DFT results

We ran HSE06-D3(BJ)//r2SCAN+rVV10 on the reaction HfCl4 → HfCl3* + Cl* at a full inhibitor layer of CF3C2H4SH (bound by CF3C2H4SH + OH* → C3H4SF3* + H2O; 3.3 per nm²) on amorphous HfO2 with 6.7 OH per nm² (1.19 nm² cell) (remark: not checked against measurements; one patch of a glass that a learned potential made) and found that its reaction energy before product desorption, relative to the separated reactants is -0.84 eV.